Computed values

formula & case & method & remark & bond dissociation enthalpy at 298 K [kJ/mol] \\
\hline
gas-phase reaction Hf(NMe2)3(O2CH) → Hf(NMe2)3 + O2CH & - & CCSD(T)//PBE0-D3(BJ) & not checked against measurements; a large T1 diagnostic; the program warned about an electronic state & 580.7 \\
gas-phase reaction SiCl3(O2CH) → SiCl3 + O2CH & - & CCSD(T)//PBE0-D3(BJ) & not checked against measurements; a large T1 diagnostic; the program warned about an electronic state & 496.7 \\
gas-phase reaction TaCl4(acac) → TaCl3(acac) + Cl & acac: acetylacetonato & CCSD(T)//PBE0-D3(BJ) & the program warned about an electronic state & 360.4 \\
the gas-phase reaction PtF5 → PtF4 + F & - & CCSD(T)//PBE0-D3(BJ) & not checked against measurements; spin-orbit coupling is treated only roughly; the program warned about an electronic state & 126.9 \\